TaFeB (P-62m): calculated and measured properties

### Lattice constant c
| source | value | notes |
|---|---|---|
| DFT (PBEsol) | 3.176 Å | calculated |
| measured | 3.195 Å | ZrNiAl type, X-ray diffraction |

### Lattice constant a
| source | value | notes |
|---|---|---|
| DFT (PBEsol) | 5.906 Å | calculated |
| measured | 5.984 Å | ZrNiAl type, X-ray diffraction |